Simulation summary

HSE run on ZnCdP2S6 [C2], sheet, 1 ML finished: E_vac − E_CBM = 3.47 eV
r²SCAN run on ω-tungsten diboride, P_B center (site 2 of 3), 1 out of 32 (remark: doubtful: it includes the strain energy of another functional's geometry) finished: energy of substitution = 4.78 eV
GGA-PBEsol run on CdMgTe2 [P3m1], Sb substituting for Te (next to 3 Cd and 1 Mg), under +1.6% of biaxial strain in the (0001) plane, 1 in 18 (remark: doubtful) finished: net magnetic moment of the simulation cell (spin only) = 0.235 Bohr magnetons, largest local spin magnetic moment μ_spin = 0.040 Bohr magnetons
HSE06@PBE run on CaC2-type barium dioxide finished: calculated minimum direct band gap = 3.947 eV
GGA-PBEsol run on PbZnPd6 [P4/mmm] finished: DOS near EF (about ±0.4 eV) = 0.800 states/eV per atom
HSE03 run on Sn2ZrS6, sheet finished: calculated largest eigenvalue gap in the neighborhood of the Fermi level = 1.645 eV, calculated electronic gap between occupied and empty levels = 1.645 eV
HSE06@PBE run on scheelite-type sodium rhenate(VII), (001) surface, slab thickness = 5.8 Å finished: calculated minimum direct band gap = 5.413 eV
WC run on γ-P3N5 [Imm2], (100) surface, 3.9 Å film finished: E_vac − E_VBM = 4.85 eV
PET-MAD-S 1.6 (machine-learned potential) run on PbCsCl2F [Cmmm] finished: bulk modulus B = 23 GPa
r²SCAN run on Ag2PdSn [Pmmn] finished: average volume per atom = 17.7 Å^3/atom
r2SCAN0 run on B6P (boron subphosphide) [R-3m], B_P^0 center, periodic cell with 28 atoms finished: calculated electronic gap between occupied and empty levels = 0.000 eV
PBE+D3 run on Sb2OTe2 [C2/m], sheet, 1 layer finished: E_vac − E_VBM = 4.19 eV
MACE-MPA-0 (machine-learned potential) run on RuCoNbTi [Imma] finished: bulk modulus B = 196 GPa
LDA run on 3R graphite (carbon), N_C center, -0.75% (0001) epitaxial strain, dopant fraction 1/32 finished: calculated electronic gap between occupied and empty levels = 0.000 eV
GGA-PBEsol run on ZnAgLaAs2 [P3m1], (11-20) surface, slab thickness = 8.6 Å finished: E_vac − E_CBM = 3.24 eV
LDA run on NiFeSi2 [Pmn21], (010) surface, slab thickness = 15.9 Å (remark: doubtful) finished: DOS near EF (about ±0.2 eV) = 0.623 states/eV per atom
HSE06@PBE run on Sb2S3 (diantimony trisulfide) [C2/m], sheet, 1 ML finished: calculated band-gap energy = 1.98 eV [observed: bulk Sb2S3 (orthorhombic): band gap = 1.7 eV (0 K, approximate)]
PET-OMat-S+D3(BJ) (machine-learned potential) run on MoWS2Se2 [Pm] (remark: without LO-TO splitting) finished: highest Γ-point phonon frequency = 428 1/cm
GGA-PBEsol run on AuAgI2 [R3m], (11-20) surface, 9.1 Å film (remark: doubtful: the cells may differ in a second way, such as a distortion that only some of them made, so their differences needn't come from the stated change) finished: E_vac − E_CBM = 3.85 eV
r²SCAN run on TaBiS4 [Cm], sheet, 3L finished: calculated band-gap energy = 0.00 eV
r2SCAN+rVV10 run on ZrSnMgSrO6 [I-4] (remark: doubtful: it includes the strain energy of another functional's geometry) finished: formation energy referenced to the I4/m phases of Sr2SnZrO6 and Mg2SnZrO6 = -20.66 meV atom⁻¹
r²SCAN run on TaSiC2 [R3m], (11-20) surface, slab thickness = 4.8 Å finished: ⟨dNN⟩ = 1.888 Å, distance between the top and bottom atomic planes of the slab = 3.370 Å, smallest interatomic separation = 1.811 Å
GGA-PBE run on GaInPAs [R3m], (11-20) surface, slab thickness = 6.2 Å finished: E_vac − E_CBM = 4.57 eV
r²SCAN run on HgZnSeTe [R3m], (11-20) surface, 8.6 Å film finished: E_vac − E_CBM = 4.25 eV
GGA-PBE run on TaNO [C2/m], (001) surface, 19.2 Å film finished: E_vac − E_VBM = 6.09 eV
PBE+rVV10L run on NiPtIr2Si4 [Pm] finished: DOS near EF (about ±0.4 eV) = 0.248 states/eV per atom
HSE run on zincblende hafnium(IV) carbide, (110) surface, slab thickness = 3.6 Å finished: calculated band-gap energy = 1.29 eV
MACE-MPA-0 (machine-learned potential) run on AlScIn2O6 [Cm] (remark: doubtful: the cell and its end members may not have kept one structure) finished: formation energy referenced to the C2/m phases of InScO3 and InAlO3 = 31.66 meV atom⁻¹
PBE+rVV10L run on CuAl2 [P-3m1], Li_Cu center, +2% biaxial strain in the (0001) plane (cubic {111}), 1 in 9 substituted (remark: doubtful: it includes the strain energy of another functional's geometry) finished: energy of substitution = 0.09 eV
GGA-PBE run on ZnSiO3 [Ibam] (remark: doubtful: it includes the strain energy of another functional's geometry) finished: E_f = -2.23 eV atom⁻¹ [observed: ZnSiO3 (phase not stated): formation enthalpy = -294.6 kcal/mol (298 K)]
r²SCAN run on HgZn3Na4As4 [I-42m] finished: mh* (harmonic average over directions) = 0.155 m_0, formation energy referenced to the P4/nmm phases of NaZnAs and NaHgAs = 12.09 meV atom⁻¹
HSE run on orthorhombic magnesium silicon nitride, (010) surface, slab thickness = 13.0 Å finished: E_vac − E_VBM = 6.35 eV